Simulation summary

Q: What does PBEsol give for structurally amorphous W60Si15C25 (quenched from the melt) (remark: a learned potential made the glass)?
A: The typical Si–Si NN distance is 2.62 Å, the typical distance from Si to its nearest C neighbor is 2.81 Å, the typical distance from Si to its nearest W neighbor is 2.48 Å, the typical C–C NN distance is 2.86 Å, the typical distance from C to its nearest W neighbor is 2.07 Å and the typical W–W NN distance is 2.70 Å.